DFT results

GaAlN2 in Pmn21 was studied in DFT (r2SCAN) (remark: without LO-TO splitting), where its highest zone-center phonon equals 734 cm-1.

lanthanum oxytelluride in P-3m1 was studied in DFT (LDA), where its theoretical band gap equals 1.05 eV.

beta-bismuth tetratitanate was studied in BEEF-vdW, where its formation energy equals -2.58 eV/atom.

Within DFT (r2SCAN), Ba2BeN2 in I4/mmm is found to have a lowest optical phonon at the zone centre (negative if imaginary) of 72.68 cm⁻¹.

Within hybrid DFT (HSE06), ZrRuFeSi in Imm2 is found to have a lattice constant a of 6.039 Å, a density of 8.331 g/cm³, a mean distance to the nearest neighbour of 2.615 Å and a mean distance from Zr to its 8 nearest neighbours of 2.615 Å.

MgBi4O8 in P-1 was studied in hybrid DFT (HSE06), where its theoretical smallest direct gap equals 2.131 eV.

Within HISS, Ga2PSb in Cm is found to have a theoretical smallest direct gap of 1.446 eV.

As measured, CuAlO2 (delafossite, R-3m) has a thermal conductivity of 3.5 W/(m K) (298 K). Within PET-OMAD-S (machine-learned potential), 2H-copper(I) aluminate in P63/mmc is found to have a mean lattice thermal conductivity at 300 K of 46.59 W/(m K), a lattice thermal conductivity across the c axis at 300 K of 46.28 W/(m K), a lattice thermal conductivity along the c axis at 300 K of 47.21 W/(m K) and a mean lattice thermal conductivity at 300 K with a single isotope of each element of 47.09 W/(m K).

CuAu-I ordered InGaAs2 in P-4m2 (+3% uniaxial strain along [001], other dimensions held) was studied in DFT-PBEsol (remark: without LO-TO splitting), where its highest zone-center phonon equals 230 cm-1.

Pt2AgAu in P2/m was studied in EAM (force field) (remark: without LO-TO splitting), where its highest zone-center phonon equals 193 cm-1.

Within DFT (r2SCAN), Sr2PbS3 in P-3m1 is found to have a hole mass (harmonic mean over directions) of 0.508 m_e.

Within MS1, W2Cr3Fe in Amm2 is found to have a volume of 12.8 Å³/atom.

Within PET-OMat-S (machine-learned potential), CoAl2 in Cmcm is found to have a bulk modulus of 135 GPa.

PbSi3C3Sn in Pm (under biaxial strain of +2% in the (001) plane, other dimensions fixed) was studied in DFT (LDA), where its theoretical band gap equals 0.00 eV.

Within mBEEF, Li2HgSiS3Te in Cm is found to have a hole mass (harmonic mean over directions) of 1.323 m_e.

Within DFT-PBEsol, La3NOS2 in C2/m ([100]–[010] shear strain: +1.5%) is found to have a theoretical band gap of 1.82 eV.

Ti4CoP in I422 was studied in DFT (r2SCAN), where its volume equals 14.5 Å³/atom.

Y2ScIn3Se6 in C2/m was studied in DFT (LDA) (remark: doubtful: it includes the strain energy of another functional's geometry), where its formation energy equals -1.23 eV/atom.

Pt3Ag2Cu in P-3m1 (uniaxial strain ∥ [11-20]: -1%) was studied in DFT (r2SCAN), where its density of states within about 0.2 eV of the Fermi level equals 0.390 states/eV per atom, its energy relative to the unstrained cell equals 1.154 meV/atom and its uniaxial stress, positive in tension equals -2.538 GPa.

Within AM05, Ag4Au2TaNbS8 in P-4m2 is found to have a formation energy of -0.41 eV/atom.

AgAuBi2O4 in C2/m was studied in SevenNet-0 (machine-learned potential), where its volume equals 18.7 Å³/atom.

BaZn2MgSi2O8 in P-3 was studied in DFT (r2SCAN), where its volume equals 11.6 Å³/atom.

Lu10CuAu in I4/mmm (uniaxial strain ∥ [001]: +1.2%) was studied in DFT-PBEsol, where its density of states within about 0.4 eV of the Fermi level equals 1.244 states/eV per atom, its energy relative to the unstrained cell equals 0.629 meV/atom and its uniaxial stress, positive in tension equals 0.720 GPa.

Within DFT-PBEsol, Ba2MgSe2Cl2 in I4/mmm is found to have a hole mass (harmonic mean over directions) of 0.699 m_e, a shear modulus (Hill average) of 12.18 GPa, a Young's modulus (Hill average) of 32.94 GPa, an elastic constant C11 of 70.69 GPa and an elastic constant C12 of 15.18 GPa.

NaLuO2 in P63/mmc was studied in HSE06+BSE, where its refractive index at 589 nm with excitons equals 1.946.

Within DFT-PBEsol, PtPdCo2 in Cmmm is found to have a volume of 12.8 Å³/atom.

Within DFT-PBEsol, cristobalite-type PNO in I212121 (-1% (010) biaxial strain) is found to have an energy relative to the unstrained cell of 1.755 meV/atom and a mean in-plane stress, positive in tension of -1.809 GPa.

Ba2CuZnGa2 in P-6m2 was studied in PET-OMAD-S (machine-learned potential), where its bulk modulus equals 39 GPa.

Within hybrid DFT (HSE06), MoP2 in Cmc21 is found to have a volume of 14.4 Å³/atom.

Within DFT (r2SCAN), TiPt2Cu in I4/mmm is found to have a resistivity at 300 K of 9.9 μΩ cm.

Sr3BiBr3 in Pm-3m was studied in PET-OMAD-S+D3(BJ) (machine-learned potential), where its lowest optical phonon at the zone centre (negative if imaginary) equals 36.22 cm⁻¹, its mean lattice thermal conductivity at 300 K equals 1.568 W/(m K) and its mean lattice thermal conductivity at 300 K with a single isotope of each element equals 1.573 W/(m K).

Ga2Al4P5As in P3m1 was studied in DFT-PBEsol, where its lowest optical phonon at the zone centre (negative if imaginary) equals 49.82 cm⁻¹, its mean electronic relative permittivity equals 9.299, its long-wavelength refractive index (mean over directions) equals 3.049 and its birefringence (extraordinary less ordinary index) equals -0.008.